DFT results

HSE06 gives a nearest-neighbor V(Si)–Al(Si) pair in elemental silicon (charge -2, spin 1/2, about C2h symmetry, nucleus: Si with 4 Si at 2.34 to 2.37 Å, 2.36 Å from the atom with the most spin, mean of 4 alike) a site spin magnetisation (Voronoi-cell integration) of 0.020 electrons, a spin-up minus spin-down p occupation in the atom's PAW sphere of 0.007 electrons and a d-orbital spin population in the atom's PAW sphere of 0.001 electrons.